B2 AgSc(110) [Pm-3m], 7.3 Å thick layer / GGA-PBE / surface energy 1.12 J/m²